Calculated properties

At the DFT-PBEsol level, strontium stannate (Imma) (+1.2% axial strain in the [010] direction) shows an electron effective mass of 0.35 m₀.

At the PET-MAD-S 1.6 (machine-learned potential) level, In4HgS3 (P2/c) shows a formation enthalpy of -0.4 eV atom⁻¹.

According to DFT-r2SCAN, ScCu2TaO6 (R3) has a D(E) averaged from about 0.2 eV below to about 0.2 eV above E_F of 0.720 states/eV per atom, a spin polarisation of the electronic states near the Fermi level of -6.30 % and a maximum local spin moment of 0.638 μB.

At the r2SCAN+SOC level, Ta11Mo (Immm) shows a calculated band-gap energy of 0.0 eV.